When AgIn12Ga6 (space group R-3) is calculated with r²SCAN, the average QTAIM charge of Ag is -0.31 e, the average QTAIM charge of In is 0.11 e and the average QTAIM charge of Ga is -0.17 e.
We ran r²SCAN on Rh4Cu5 (space group I4/mmm) and found that its average QTAIM charge of Rh is -0.18 e and its average QTAIM charge of Cu is 0.14 e.
When C18H15FO (space group Pc) is calculated with r2SCAN+rVV10, the average QTAIM charge of C is 0.05 e, the average QTAIM charge of H is 0.06 e, the average QTAIM charge of O is -1.06 e and the average QTAIM charge of F is -0.68 e.
When La11Zn4In9 (space group Cmmm) is calculated with r²SCAN, the average QTAIM charge of La is 1.18 e, the average QTAIM charge of Zn is -0.91 e and the average QTAIM charge of In is -1.03 e.
We ran r2SCAN+rVV10 on C6H6NO6PZn (space group P21/m) and found that its average QTAIM charge of N is -1.32 e, its average QTAIM charge of H is 0.38 e, its average QTAIM charge of Zn is 1.43 e, its average QTAIM charge of C is 0.36 e, its average QTAIM charge of P is 3.70 e and its average QTAIM charge of O is -1.38 e.
When Ni3Fe4(PO4)6 (space group P-1) is calculated with r2SCAN+U, the average QTAIM charge of Ni is 1.44 e, the average QTAIM charge of Fe is 2.03 e, the average QTAIM charge of P is 3.89 e and the average QTAIM charge of O is -1.49 e.
We ran r²SCAN on Ba3Pd4In7 (space group C2/m) and found that its average QTAIM charge of Ba is 1.20 e, its average QTAIM charge of Pd is -0.93 e and its average QTAIM charge of In is 0.02 e.
When Ag(AsF6)F (space group Imma) is calculated with r²SCAN, the average QTAIM charge of Ag is 1.36 e, the average QTAIM charge of As is 3.26 e and the average QTAIM charge of F is -0.66 e.
We ran r²SCAN on θ-Ni2Si (space group P63/mmc) and found that its average QTAIM charge of Ni is -0.30 e and its average QTAIM charge of Si is 0.60 e.
When Sc8CP3S4 (space group R-3m) is calculated with r²SCAN, the average QTAIM charge of Sc is 1.71 e, the average QTAIM charge of C is -2.23 e, the average QTAIM charge of P is -1.84 e and the average QTAIM charge of S is -1.48 e.
We ran r²SCAN on ordered CaCu2As1.5P0.5 (space group P-4m2) and found that its average QTAIM charge of Ca is 1.44 e, its average QTAIM charge of Cu is 0.07 e, its average QTAIM charge of As is -0.83 e and its average QTAIM charge of P is -0.67 e.
When CrPd3Cu2 (space group Cmmm) is calculated with r²SCAN, the average QTAIM charge of Cr is 0.94 e, the average QTAIM charge of Pd is -0.44 e and the average QTAIM charge of Cu is 0.19 e.
When In3CrO6 (space group R-3) is calculated with r2SCAN+U, the average QTAIM charge of In is 1.96 e, the average QTAIM charge of Cr is 1.88 e and the average QTAIM charge of O is -1.29 e.
When USb2O6 (space group C2/m) is calculated with r2SCAN+rVV10, the average QTAIM charge of U is 3.06 e, the average QTAIM charge of Sb is 1.99 e and the average QTAIM charge of O is -1.17 e.
When Au3VTe4 (space group P-43m) is calculated with r2SCAN+rVV10, the average QTAIM charge of Au is -0.38 e, the average QTAIM charge of V is 1.20 e and the average QTAIM charge of Te is -0.01 e.
When CsGaZrBr6 (space group P-31c) is calculated with r2SCAN+rVV10, the average QTAIM charge of Cs is 0.88 e, the average QTAIM charge of Ga is 0.72 e, the average QTAIM charge of Zr is 2.26 e and the average QTAIM charge of Br is -0.64 e.
We ran r2SCAN+U on Cs2UI6 (space group Fm-3m) and found that its average QTAIM charge of Cs is 0.87 e, its average QTAIM charge of U is 2.03 e and its average QTAIM charge of I is -0.63 e.
When LaNiPdP2 (space group P4/nmm) is calculated with r²SCAN, the average QTAIM charge of La is 1.62 e, the average QTAIM charge of Ni is -0.02 e, the average QTAIM charge of Pd is -0.26 e and the average QTAIM charge of P is -0.67 e.
When Cs3La3HfS8 (space group R-3m) is calculated with r2SCAN+rVV10, the average QTAIM charge of Cs is 0.81 e, the average QTAIM charge of La is 1.92 e, the average QTAIM charge of Hf is 2.28 e and the average QTAIM charge of S is -1.31 e.
When Sr2CdRhO6 (space group P21/c) is calculated with r²SCAN, the average QTAIM charge of Sr is 1.64 e, the average QTAIM charge of Cd is 1.35 e, the average QTAIM charge of Rh is 1.99 e and the average QTAIM charge of O is -1.10 e.
When CuFeAlSe4 (space group P4122) is calculated with r²SCAN, the average QTAIM charge of Cu is 0.48 e, the average QTAIM charge of Fe is 0.93 e, the average QTAIM charge of Al is 2.23 e and the average QTAIM charge of Se is -0.91 e.
We ran r²SCAN on ordered Ta0.5Nb0.5CoSn (space group Pm) and found that its average QTAIM charge of Ta is 1.19 e, its average QTAIM charge of Nb is 1.13 e, its average QTAIM charge of Co is -1.06 e and its average QTAIM charge of Sn is -0.10 e.
When LiRh3Sn5 (space group Pbcm) is calculated with r²SCAN, the average QTAIM charge of Li is 0.86 e, the average QTAIM charge of Rh is -0.87 e and the average QTAIM charge of Sn is 0.35 e.
When PbEr2Se4 (space group Pnma) is calculated with r2SCAN+rVV10, the average QTAIM charge of Pb is 1.06 e, the average QTAIM charge of Er is 1.90 e and the average QTAIM charge of Se is -1.21 e.